Computed values

crystal, symmetry, case, measured, theory, remark, result
monoclinic HfTaW2C4, C2/m, +1.6% biaxial strain in the (001) plane, -, r²SCAN, -, unit-cell edge length a 10.57 Å; length of lattice vector b 3.189 Å; cell parameter along the c axis 5.442 Å; theoretical density 14.23 g/cm^3; average nearest-neighbor distance ⟨d_NN⟩ 2.193 Å; shortest W nearest-neighbour distance 2.149 Å
hexagonal CaCu, P6_3/mmc, -, -, r²SCAN, -, Hill-averaged shear modulus G_H 13.78 GPa; polycrystalline Young's modulus (Hill) 36.05 GPa; elastic constant C11 68.91 GPa; elastic constant C12 33.56 GPa; elastic constant C13 15.32 GPa; elastic constant C33 37.24 GPa
tetragonal MgMnCu4Al2, P4/mmm, -, -, PET-OMat-S (machine-learned potential), not the ground state, cell volume per atom 13.5 Å³/atom
tetragonal PdIn2, I4/mcm, -, -, r²SCAN, -, E_f -0.44 eV atom⁻¹
triclinic C10H5Cl2NO2, P-1, at 2 GPa, -, r²SCAN-L, -, calculated E_gap 2.78 eV
SmOF, R-3m, -, -, SevenNet-l3i5 (machine-learned potential), -, E_f -3.85 eV atom⁻¹
hexagonal W2Mo3N5, P-6m2, -, -, TM, -, cell volume per atom 10.2 Å³/atom
trigonal dimagnesium silicate (Mg2SiO4), P-3m1, "-2.25% uniaxial strain along [1-100], other dimensions held", "unstrained Mg2SiO4 (olivine): refractive index 1.651 (at 589 nm, mean index)", HSE06+BSE, -, electron–hole binding energy of the lowest direct excitonic state 0.774 eV; spectral reflectance at 589 nm 7.143 %; index of refraction n for 589 nm light 1.730